formula, space group, system, functional, remark, result
ordered ZrSe1.25S0.75, P1, -, GFN1-xTB (tight binding), -, volume 22.2 Å³ per atom
GeSb2S2Te2, R3m, -, DFT (LDA), doubtful: the gap is so narrow that the bands may be inverted, mean electron mass 0.09 electron masses
monoclinic GaAlO3, C2/m, "(100) surface, 17.7 Å film", DFT-PBEsol, -, electron affinity 3.89 eV
B2 CoFe, -, -, DFT (r2SCAN), doubtful: it includes the strain energy of another functional's geometry, energy of formation -0.22 eV per atom